Computed values

NbAs (I41md), free-standing 1.13 nm thick (112) film, 10 atomic layers, unlike faces with the top one Nb-terminated, with 3.2 N atoms/nm² adsorbed in an ordered layer on the top face by RPBE on rescaled r2SCAN geometries (remark: not checked against measurements) → adsorption energy per N atom (against ½ N2, negative if bound, without zero-point energy) -0.95 eV